DFT results

With r²SCAN with HSE06 band edges, we obtain for a Mn_Mg center in AgMg₂GaS₄ (silver magnesium gallium sulfide) in I4̄2m (at the defect's most favorable μ limit) a formation energy with Fermi level at valence band top (charge +1) of -0.45 eV and a formation energy with Fermi level at valence band top (charge 0) of 0.02 eV.
Calculations on intermetallic Ti₃Fe₂Ni in P4/mmm with r²SCAN with spin–orbit coupling yield an orbital moments (spins along c, Fe) of 0.025 μB and an orbital moments (spins along a, Fe) of 0.025 μB.
Calculations on Ca₂CoRuO₆ (calcium cobalt ruthenium oxide) in P1̄ with r²SCAN+U yield a nearest neighbours (Co–O) of 1.89 Å, a nearest neighbours (Ru–O) of 1.94 Å and a nearest neighbours (Ca–O) of 2.29 Å.
With r²SCAN, we obtain for La₂NiRh₄P₃ (lanthanum nickel rhodium phosphide) in P4̄m2 a spin wave stiffness of 646 meV Å² and an exchange stiffness of 1.1 pJ/m.